First-principles data

Compound	Space group	Functional	Result
As1 Se2	C2	r2SCAN+rVV10 shifted to the HSE06 gap	refractive index at 589 nm (perpendicular to the ab plane) 3.31; refractive index at 589 nm (along b) 4.04; refractive index at 589 nm (along a) 4.29
Ag1 F4 Mg1 Na1	Imma	r2SCAN shifted to the HSE06 gap	refractive index at 589 nm (along a) 1.47; refractive index at 589 nm (along b) 1.46; refractive index at 589 nm (along c) 1.47
C11H11BrS3Si	P-1	r2SCAN+rVV10 shifted to the HSE06 gap	refractive index at 589 nm (at 46° from c) 1.63; refractive index at 589 nm (at 33° from a) 2.01; refractive index at 589 nm (at 37° from b) 2.09
Ag1 As1 O1 S1	P2₁	r2SCAN shifted to the HSE06 gap	refractive index at 589 nm (along c) 2.39; refractive index at 589 nm (along b) 2.47; refractive index at 589 nm (perpendicular to the bc plane) 2.52
Ba2 Br1 Cu1 O2	R3̄m	r2SCAN+rVV10 shifted to the HSE06 gap	refractive index at 589 nm (across c) 1.94; refractive index at 589 nm (along c) 1.86
Mn2 O6 Sn1 Zr1	R3	r2SCAN+U shifted to the HSE06 gap	refractive index at 589 nm (across c) 2.07; refractive index at 589 nm (along c) 2.03
Ca2 Cl5 Na1	Cmcm	r2SCAN+rVV10 shifted to the HSE06 gap	refractive index at 589 nm (along a) 1.60; refractive index at 589 nm (along b) 1.61; refractive index at 589 nm (along c) 1.61
Ag2 Rb1 S4 Sb1	I4̄2m	r2SCAN+rVV10 shifted to the HSE06 gap	refractive index at 589 nm (across c) 2.75; refractive index at 589 nm (along c) 2.50
Ag1 Li1 N2 O6	C2/c	r2SCAN shifted to the HSE06 gap	refractive index at 589 nm (at 27° from c) 1.51; refractive index at 589 nm (along b) 1.92; refractive index at 589 nm (at 42° from a) 1.94
Hf2ON2	P1	r2SCAN shifted to the HSE06 gap	refractive index at 589 nm (at 45° from c) 2.56; refractive index at 589 nm (at 25° from b) 2.57; refractive index at 589 nm (at 17° from a) 2.58
Al1 Ga1 O6 Te1	P4₂nm	r2SCAN shifted to the HSE06 gap	refractive index at 589 nm (across c) 1.89; refractive index at 589 nm (along c) 1.97
C₈H₉FN₆O	P1̄	r2SCAN+rVV10 shifted to the HSE06 gap	refractive index at 589 nm (at 25° from b) 1.51; refractive index at 589 nm (at 22° from a) 1.94; refractive index at 589 nm (at 8° from c) 2.02
Fr4HgP2	R-3m	r2SCAN+rVV10 shifted to the HSE06 gap	refractive index at 589 nm (across c) 3.01; refractive index at 589 nm (along c) 3.43
CsTlSiSeS2	C2/m	r2SCAN+rVV10 shifted to the HSE06 gap	refractive index at 589 nm (at 17° from a) 2.31; refractive index at 589 nm (along b) 2.34; refractive index at 589 nm (at 55° from c) 2.45
CsIn2Sn2Cl7	Imm2	r2SCAN+rVV10 shifted to the HSE06 gap	refractive index at 589 nm (along a) 2.48; refractive index at 589 nm (along b) 2.44; refractive index at 589 nm (along c) 2.42
Al1 Bi1 O3	R3m	r2SCAN shifted to the HSE06 gap	refractive index at 589 nm (across c) 2.36; refractive index at 589 nm (along c) 2.30
Ac2 Br2 Pb1	R3̄m	r2SCAN+rVV10 shifted to the HSE06 gap	refractive index at 589 nm (across c) 2.49; refractive index at 589 nm (along c) 3.41
As1 Sb1 Te3	Pnma	r2SCAN+rVV10 shifted to the HSE06 gap	refractive index at 589 nm (along a) 5.88; refractive index at 589 nm (along b) 4.95; refractive index at 589 nm (along c) 5.72
As5 Au1 Sr8	I4̄	r2SCAN+rVV10 shifted to the HSE06 gap	refractive index at 589 nm (across c) 3.89; refractive index at 589 nm (along c) 3.96
C₈H₇CuIN₃	P1̄	r2SCAN+rVV10 shifted to the HSE06 gap	refractive index at 589 nm (at 49° from a) 1.80; refractive index at 589 nm (at 49° from c) 2.17; refractive index at 589 nm (at 34° from b) 2.29
C₈H₅BrN₂S	P1̄	r2SCAN+rVV10 shifted to the HSE06 gap	refractive index at 589 nm (at 17° from b) 1.61; refractive index at 589 nm (at 39° from a) 2.07; refractive index at 589 nm (at 30° from c) 2.49
Ge1 Sb2 Se4	R3̄m	r2SCAN+rVV10 shifted to the HSE06 gap	refractive index at 589 nm (across c) 5.53; refractive index at 589 nm (along c) 6.67
sodium iron double tungstate (NaFeW₂O₈)	P2/c	r2SCAN+U shifted to the HSE06 gap	refractive index at 589 nm (along b) 2.16; refractive index at 589 nm (at 17° from c) 2.24; refractive index at 589 nm (at 17° from a) 2.25
C₁₄H₁₈Cu₂N₂O₁₄	P1̄	r2SCAN+rVV10 shifted to the HSE06 gap	refractive index at 589 nm (at 47° from b) 1.62; refractive index at 589 nm (at 45° from a) 1.71; refractive index at 589 nm (at 40° from c) 1.78
Mn1 Na2 S1 Se2	C2/m	r2SCAN shifted to the HSE06 gap	refractive index at 589 nm (at 7° from a) 2.67; refractive index at 589 nm (nearly perpendicular to the ab plane) 2.99; refractive index at 589 nm (along b) 3.26
Bi1 Ir1 O8 Y2	Cmmm	r2SCAN shifted to the HSE06 gap	refractive index at 589 nm (along a) 2.85; refractive index at 589 nm (along b) 2.34; refractive index at 589 nm (along c) 3.21
Br1 In1 O3 Te1	P2₁/c	r2SCAN+rVV10 shifted to the HSE06 gap	refractive index at 589 nm (along b) 2.05; refractive index at 589 nm (perpendicular to the bc plane) 2.11; refractive index at 589 nm (along c) 2.24
PbCrSeO6	C2	r2SCAN shifted to the HSE06 gap	refractive index at 589 nm (at 32° from c) 2.27; refractive index at 589 nm (at 29° from a) 2.46; refractive index at 589 nm (at 15° from b) 2.46
C₁₃H₁₁NS₂	P1̄	r2SCAN+rVV10 shifted to the HSE06 gap	refractive index at 589 nm (nearly perpendicular to the bc plane) 1.66; refractive index at 589 nm (at 42° from b) 2.12; refractive index at 589 nm (at 25° from c) 2.33
C7H6BNO2	P21/c	r2SCAN+rVV10 shifted to the HSE06 gap	refractive index at 589 nm (at 24° from a) 1.53; refractive index at 589 nm (along b) 1.88; refractive index at 589 nm (at 25° from c) 2.09
Ba1 La1 N1 O1	Pca2₁	r2SCAN shifted to the HSE06 gap	refractive index at 589 nm (along a) 2.35; refractive index at 589 nm (along b) 2.35; refractive index at 589 nm (along c) 2.27
CuAuAl2Te4	Pmn21	r2SCAN+rVV10 shifted to the HSE06 gap	refractive index at 589 nm (along a) 3.22; refractive index at 589 nm (along b) 3.37; refractive index at 589 nm (along c) 3.42